{"compound": "Fm-3m VN(100) on P4/nmm PbClF(001)", "method": "r²SCAN+rVV10", "remark": "this method failed a lab check: work of separation", "work of separation [J/m²]": 0.541}
{"compound": "P6_3/mmc titanium aluminum carbide 312 (0001)/P6_3/mmc carbon(0001)", "method": "r²SCAN+rVV10", "work of separation [J/m²]": 2.52, "shortest distance across [Å]": 2.20, "contact potential [eV]": 0.550}
{"compound": "Ibam silicon disulfide (110) deposited on Fm-3m barium oxide (100), fit 2", "method": "r²SCAN+rVV10 with HSE06 band edges", "valence offset (film less substrate) [eV]": -2.51, "conduction offset (film less substrate) [eV]": -1.86}
{"compound": "tantalum carbide (100)/monolayer molybdenum ditelluride", "method": "r²SCAN+rVV10 with HSE06 band edges", "remark": "this method failed a lab check: a barrier's change between two contacts, against spectra", "electron barrier [eV]": 0.258, "hole barrier [eV]": 1.12}
{"compound": "indium(101)/monolayer hafnium diselenide", "method": "r²SCAN+rVV10", "unrelaxed work of separation [J/m²]": 0.470, "spacing [Å]": 3.08, "work function of the contact [eV]": 3.92, "change of vacuum level on adding the sheet [eV]": 0.942}
{"compound": "OS3Sr4", "space_group": "Pmn2_1, no. 31", "method": "r2SCAN meta-GGA", "calculated band gap [eV]": 2.98}
{"compound": "cadmium tin phosphide chalcopyrite", "method": "r²SCAN+rVV10", "volume [Å³ per atom]": 25.2}
{"compound": "CuS2Sc", "space_group": "P3m1, no. 156", "method": "r2SCAN meta-GGA", "density [g/cm³]": 3.96, "energy above competing phases [meV/atom]": -30, "cohesive energy [eV/atom]": 4.95}